crystal & space group & system & method & remark & result \\
\hline
palladium (Pd) & - & - & rev-vdW-DF2 & doubtful & near-Fermi-level density of states (DOS, window half-width ≈ 0.4 eV) 1.556 states/eV per atom \\
HfTiSi2 & P21/m, No. 11 & aluminum dopant on a silicon site (next to 4 Hf, 2 Si and 3 Ti), 25% Al & GGA-PBE & - & near-Fermi-level density of states (DOS, window half-width ≈ 0.4 eV) 0.452 states/eV per atom \\
Hf2MoWO10 & Cm, No. 8 & neutral hafnium vacancy (site 1 of 2), 28-atom cell & r2SCAN meta-GGA & doubtful: the average over energy may be far from the value at the Fermi level itself, and can even change the other way & near-Fermi-level density of states (DOS, window half-width ≈ 0.4 eV) 0.026 states/eV per atom \\
Au3Cu2BiIn2Sn & P3m1, No. 156 & - & GGA-PBE & - & near-Fermi-level density of states (DOS, window half-width ≈ 0.4 eV) 0.359 states/eV per atom \\
TaSnSe4 & P-3m1, No. 164 & - & PBE+D3(BJ) & - & near-Fermi-level density of states (DOS, window half-width ≈ 0.4 eV) 0.312 states/eV per atom \\
CoNiSi2 & Pmc21, No. 26 & gallium dopant on a silicon site (next to 4 Co, 2 Ni and 2 Si), 1 in 16 & GGA-PBEsol & - & near-Fermi-level density of states (DOS, window half-width ≈ 0.4 eV) 0.367 states/eV per atom \\
PbCaTiRuO6 & I-4, No. 82 & - & DFT-LDA & - & near-Fermi-level density of states (DOS, window half-width ≈ 0.4 eV) 0.535 states/eV per atom; largest local magnetic moment (spin contribution) 0.001 μB \\
Si3CGe2 & I-4m2 & Sb substituting for Ge, 10% Sb & GGA-PBEsol & - & near-Fermi-level density of states (DOS, window half-width ≈ 0.4 eV) 0.168 states/eV per atom \\
SrPbNb2O6 & Fm-3m, No. 225 & thallium dopant on a lead site, 1 in 4 & AM05 & - & near-Fermi-level density of states (DOS, window half-width ≈ 0.4 eV) 0.287 states/eV per atom \\
Ta2NbSb & Ama2, No. 40 & - & WC & - & near-Fermi-level density of states (DOS, window half-width ≈ 0.4 eV) 0.506 states/eV per atom \\
NbWSe4 & P-6m2, No. 187 & - & GGA-PBE & - & near-Fermi-level density of states (DOS, window half-width ≈ 0.4 eV) 0.390 states/eV per atom \\
VNbO4 & Imm2 & neutral O interstitial, 24-atom cell & DFT-LDA & - & near-Fermi-level density of states (DOS, window half-width ≈ 0.4 eV) 0.381 states/eV per atom; electron spin polarization in an energy window around E_F 63.98 %; total spin magnetic moment of the cell 5.659 μB; largest local magnetic moment (spin contribution) 1.276 μB \\
Ti2BSn & P63/mmc, No. 194 & neutral boron vacancy, 32-atom cell & SCAN & - & near-Fermi-level density of states (DOS, window half-width ≈ 0.4 eV) 0.452 states/eV per atom \\
WTaSeTe3 & P3m1, No. 156 & indium dopant on a tungsten site, 1 in 4 & rev-vdW-DF2 & - & near-Fermi-level density of states (DOS, window half-width ≈ 0.4 eV) 0.674 states/eV per atom \\
HfZr2N3 & P-3m1 & Nb substituting for Zr (site 1 of 2), 25% Nb & GGA-PBE & - & near-Fermi-level density of states (DOS, window half-width ≈ 0.4 eV) 0.294 states/eV per atom \\
Si5C & Imm2, No. 44 & - & PBE+D3(BJ) & - & near-Fermi-level density of states (DOS, window half-width ≈ 0.4 eV) 0.063 states/eV per atom \\
W6RhPt & P4/mmm, No. 123 & - & GGA-PBE & - & near-Fermi-level density of states (DOS, window half-width ≈ 0.4 eV) 0.839 states/eV per atom \\
Sn3CuO4 & P4mm, No. 99 & aluminum dopant on a copper site, 1 in 4 & DFT-LDA & - & near-Fermi-level density of states (DOS, window half-width ≈ 0.4 eV) 0.156 states/eV per atom \\
Nb & Im-3m & - & r2SCAN meta-GGA & - & near-Fermi-level density of states (DOS, window half-width ≈ 0.4 eV) 1.349 states/eV per atom \\
quasi-skutterudite Ca3Rh4Sn13 & - & - & GGA-PBEsol & - & near-Fermi-level density of states (DOS, window half-width ≈ 0.4 eV) 0.412 states/eV per atom \\
SnPb2SiGe4 & I-4, No. 82 & - & r2SCAN meta-GGA & - & near-Fermi-level density of states (DOS, window half-width ≈ 0.4 eV) 0.079 states/eV per atom; ΔH_mix relative to SnSi3Ge4 (I-42m) and SnPb3Ge4 (I-42m) 14.26 meV per atom \\
Ti2CN & Pmmn, No. 59 & lead dopant on a titanium site (next to 2 C and 4 N), 12.5% Pb & GGA-PBE & - & near-Fermi-level density of states (DOS, window half-width ≈ 0.4 eV) 0.359 states/eV per atom \\
Hf4Nb2CN5 & P-3m1 & O substituting for N (site 3 of 3), 20% O & GGA-PBEsol & - & near-Fermi-level density of states (DOS, window half-width ≈ 0.4 eV) 0.288 states/eV per atom \\
Mo3RuNi2Si3 & P3m1, No. 156 & neutral ruthenium on the nickel site (next to 5 Mo and 3 Si), 36-atom cell & DFT-LDA & - & near-Fermi-level density of states (DOS, window half-width ≈ 0.4 eV) 0.465 states/eV per atom \\